DFT results

1. Ga2AgRh3 (P2/m): SevenNet-l3i5 (machine-learned potential) GH 41.87 GPa, aggregate Young's modulus Y (VRH) 116.2 GPa, νH 0.388, longitudinal wave velocity of the polycrystalline aggregate 4.681 km/s, S-wave velocity of the polycrystalline material 2.004 km/s, Debye temperature ΘD from the average sound velocity 274.9 K
2. Cd2Zn4SOTe4 (C2): GGA-PBEsol GH 19.85 GPa, aggregate Young's modulus Y (VRH) 53.34 GPa, max. Γ phonon freq. (computed cell) 368.2 cm^-1, ΔH_mix relative to CdZn2STe2 (Imm2) and CdZn2OTe2 (Imm2) -2.162 meV/atom, νH 0.343, longitudinal wave velocity of the polycrystalline aggregate 3.780 km/s
3. In4BAs3Sb2 (Cm): GGA-PBEsol GH 28.69 GPa, aggregate Young's modulus Y (VRH) 73.73 GPa, νH 0.285, empirically estimated Vickers hardness 4.332 GPa, longitudinal wave velocity of the polycrystalline aggregate 4.060 km/s, S-wave velocity of the polycrystalline material 2.227 km/s
4. In2MnSc3 (P4/mmm): r²SCAN (remark: doubtful) GH 24.10 GPa, aggregate Young's modulus Y (VRH) 64.81 GPa, elastic constant C11 92.46 GPa, elastic constant C12 47.64 GPa, elastic constant C13 68.32 GPa, elastic constant C33 72.18 GPa
5. Sc4Cu3Ru (Im-3m): PET-OMAD-S (machine-learned potential) GH 45.16 GPa, aggregate Young's modulus Y (VRH) 118.6 GPa, max. Γ phonon freq. (computed cell) 251.2 cm^-1, ΔH_mix relative to ScRu (Pm-3m) and ScCu (Pm-3m) -30.66 meV/atom, νH 0.313, longitudinal wave velocity of the polycrystalline aggregate 5.256 km/s
6. TiAg2Se3 (Imm2): MACE-MPA-0 (machine-learned potential) GH 9.79 GPa, aggregate Young's modulus Y (VRH) 27.07 GPa, νH 0.382, longitudinal wave velocity of the polycrystalline aggregate 3.182 km/s, S-wave velocity of the polycrystalline material 1.389 km/s, Debye temperature ΘD from the average sound velocity 155.1 K
7. Mg2Al2Se3Te2 (P-3m1): PET-OMAD-S+D3(BJ) (machine-learned potential) GH 21.38 GPa, aggregate Young's modulus Y (VRH) 54.61 GPa, elastic constant C11 83.46 GPa, elastic constant C12 31.50 GPa, elastic constant C13 19.60 GPa, elastic constant C33 64.54 GPa
8. GdOH (P4/nmm): r²SCAN GH 90.62 GPa, aggregate Young's modulus Y (VRH) 223.5 GPa, elastic constant C11 297.9 GPa, elastic constant C12 58.26 GPa, elastic constant C13 79.37 GPa, elastic constant C33 231.4 GPa
9. CdHg3F8 (Pm): GGA-PBEsol GH 17.40 GPa, aggregate Young's modulus Y (VRH) 47.53 GPa, max. Γ phonon freq. (computed cell) 374.5 cm^-1, ΔH_mix relative to HgF2 (Pnma) and CdF2 (Pnma) 0.995 meV/atom, νH 0.366, longitudinal wave velocity of the polycrystalline aggregate 2.966 km/s
10. Ag3Sc2Ba (P4/mmm): PET-OMat-S (machine-learned potential) GH 19.93 GPa, aggregate Young's modulus Y (VRH) 53.06 GPa, elastic constant C11 66.43 GPa, elastic constant C12 44.98 GPa, elastic constant C13 40.59 GPa, elastic constant C33 88.67 GPa
11. CdPbAg2Cl6 (R3): GGA-PBEsol GH 7.25 GPa, aggregate Young's modulus Y (VRH) 20.60 GPa, elastic constant C11 55.37 GPa, elastic constant C12 39.95 GPa, elastic constant C13 38.05 GPa, elastic constant C33 49.29 GPa
12. CdAlIr4Sr4Si2 (I4mm): PET-OMat-S (machine-learned potential) GH 32.18 GPa, aggregate Young's modulus Y (VRH) 77.07 GPa, elastic constant C11 138.0 GPa, elastic constant C12 26.96 GPa, elastic constant C13 16.27 GPa, elastic constant C33 44.58 GPa
13. RuPt (P4/nmm): PET-OMAD-S (machine-learned potential) GH 133.7 GPa, aggregate Young's modulus Y (VRH) 347.1 GPa, elastic constant C11 543.0 GPa, elastic constant C12 132.4 GPa, elastic constant C13 200.2 GPa, elastic constant C33 431.2 GPa
14. TaAs2 (P4/nmm): PET-OMAD-S (machine-learned potential) GH 43.82 GPa, aggregate Young's modulus Y (VRH) 119.5 GPa, elastic constant C11 158.1 GPa, elastic constant C12 139.6 GPa, elastic constant C13 116.9 GPa, elastic constant C33 262.4 GPa
15. AuAgCs4PAs (Cm): PET-MAD-S 1.6 (machine-learned potential) GH 8.43 GPa, aggregate Young's modulus Y (VRH) 21.93 GPa, max. Γ phonon freq. (computed cell) 285.6 cm^-1, ΔH_mix relative to Cs4Ag2PAs (Amm2) and Cs4Au2PAs (Amm2) -3.760 meV/atom, νH 0.301, longitudinal wave velocity of the polycrystalline aggregate 2.327 km/s
16. Cd4S2SeTe (I-42m): Stillinger-Weber (force field) GH 31.54 GPa, aggregate Young's modulus Y (VRH) 79.20 GPa, elastic constant C11 88.45 GPa, elastic constant C12 36.29 GPa, elastic constant C13 37.07 GPa, elastic constant C33 88.16 GPa